Sc5ZrN6 (space group C2/m), C substituting for N (site 2 of 2), 1 in 18 by HSE03 -> mean density of states in a window of roughly ±0.4 eV centred on E_F 0.088 states/eV per atom
hexagonal HfZrMoN3 (space group P6_3mc) by SOGGA -> mean density of states in a window of roughly ±0.4 eV centred on E_F 0.463 states/eV per atom